- WTe2, sheet, -1.5% biaxial strain in its plane: SCAN ionization potential (IP) 4.78 eV
- AgP<sub>2</sub>BiS<sub>6</sub>, sheet: HSE06+D3(BJ) (remark: doubtful) ionization potential (IP) 6.93 eV